With r2SCAN+rVV10, we obtain for monoclinic Ba2AlGeP in P21/m, #11 (at 600 K) a median group velocity vg of the heat carriers in the most thermally resistive direction of 1.3 km/s and a median heat-carrier lifetime in the least thermally conductive direction of 9.6 ps. With r2SCAN+rVV10, we obtain for triclinic InSe3 in P1, #1 (at 300 K) a median group speed of heat-carrying modes in the direction of best heat conduction of 1.2 km/s and a median lifetime of the phonons responsible for heat conduction along the easiest heat-flow direction of 6.4 ps. With r2SCAN+rVV10, we obtain for monoclinic Cs2Cr2USe6 in C2/m, #12 (at 600 K) a median group velocity vg of the heat carriers in the most thermally resistive direction of 1.2 km/s and a median heat-carrier lifetime in the least thermally conductive direction of 6.3 ps. Calculations on monoclinic GeTeSe in P21/m, #11 (at 300 K) with r2SCAN+rVV10 yield a median group velocity vg of the heat carriers in the most thermally resistive direction of 0.97 km/s and a median heat-carrier lifetime in the least thermally conductive direction of 13 ps. With r2SCAN+rVV10, we obtain for CsHoCoSe3 in Cmcm (at 600 K) a median group velocity vg of the heat carriers in the most thermally resistive direction of 1.1 km/s and a median heat-carrier lifetime in the least thermally conductive direction of 8.9 ps. Calculations on hexagonal ordered W0.5Mo0.5Se2 in P-6m2, #187 (at 300 K) with r2SCAN+rVV10 yield a median group speed of heat-carrying modes in the direction of best heat conduction of 2.3 km/s and a median lifetime of the phonons responsible for heat conduction along the easiest heat-flow direction of 43 ps. With r2SCAN meta-GGA, we obtain for tetragonal Ca3Cu2O4Cl2 in I4/mmm, #139 (at 300 K) a median group velocity vg of the heat carriers in the most thermally resistive direction of 1.4 km/s and a median heat-carrier lifetime in the least thermally conductive direction of 2.5 ps. Calculations on trigonal BaMnPtO6 in P312, #149 (at 600 K) with r2SCAN meta-GGA yield a median group velocity vg of the heat carriers in the most thermally resistive direction of 1.5 km/s and a median heat-carrier lifetime in the least thermally conductive direction of 6.8 ps. With r2SCAN meta-GGA, we obtain for orthorhombic LaPS in Pnma, #62 (at 600 K) a median group speed of heat-carrying modes in the direction of best heat conduction of 2.3 km/s and a median lifetime of the phonons responsible for heat conduction along the easiest heat-flow direction of 4.0 ps. Calculations on tetragonal SrNiOS in P4/nmm, #129 (at 300 K) with r2SCAN meta-GGA yield a median group velocity vg of the heat carriers in the most thermally resistive direction of 2.0 km/s and a median heat-carrier lifetime in the least thermally conductive direction of 5.1 ps. Calculations on orthorhombic Ba2BiMnS5 in Cmc21, #36 (at 300 K) with r2SCAN+rVV10 yield a median group velocity vg of the heat carriers in the most thermally resistive direction of 1.4 km/s and a median heat-carrier lifetime in the least thermally conductive direction of 14 ps. Calculations on tetragonal arsenic anhydride (at 600 K) with r2SCAN meta-GGA yield a median group velocity vg of the heat carriers in the most thermally resistive direction of 2.1 km/s and a median heat-carrier lifetime in the least thermally conductive direction of 2.1 ps. With r2SCAN+rVV10, we obtain for triclinic ordered NiPSe1.5S1.5 in P1, #1 (at 600 K) a median group speed of heat-carrying modes in the direction of best heat conduction of 2.9 km/s and a median lifetime of the phonons responsible for heat conduction along the easiest heat-flow direction of 10 ps. Calculations on hexagonal La3AgSiS7 in P63, #173 (at 300 K) with r2SCAN meta-GGA yield a median group speed of heat-carrying modes in the direction of best heat conduction of 1.7 km/s and a median lifetime of the phonons responsible for heat conduction along the easiest heat-flow direction of 14 ps. With r2SCAN+rVV10, we obtain for monoclinic MnPS4 in C2/m, #12 (at 300 K) a median group velocity vg of the heat carriers in the most thermally resistive direction of 1.7 km/s and a median heat-carrier lifetime in the least thermally conductive direction of 66 ps. Calculations on monoclinic AsSe2 in C2, #5 (at 300 K) with r2SCAN+rVV10 yield a median group speed of heat-carrying modes in the direction of best heat conduction of 1.3 km/s and a median lifetime of the phonons responsible for heat conduction along the easiest heat-flow direction of 8.9 ps.